Calculated properties

crystal; space group; case; functional; remark; isotropic ²⁰⁹Bi hyperfine coupling a [MHz]; axial ²⁰⁹Bi hyperfine coupling b (A∥ = a + 2b) [MHz]
β-silicon nitride; P63/m, hexagonal; point defect Bi_Si, charge 0, spin 1/2, about Cs symmetry, nucleus: Bi with 4 N at 2.09 to 2.11 Å, part of the defect, 2.11 Å from the atom with the most spin; PBEsol on HSE06 geometries; "this charge is never the stable one; the isotropic part lacks core polarization"; 22504; -19.1